Computed values

formula & symmetry & case & theory & remark & classical barrier to hole trapping by the defect in charge state +1, from configuration-coordinate curves [eV] \\
\hline
monoclinic HfO2 & P21/c & interstitial H next to interstitial N, net spin 0 μB at charge +2 and 1 μB at charge +1, in a metastable form at charge +2 & HSE06 & one charge is never the lowest (negative U); one vibration describes it poorly; the host also self-traps holes; such barriers missed their lab check, and real ones can be far lower & 0.03 \\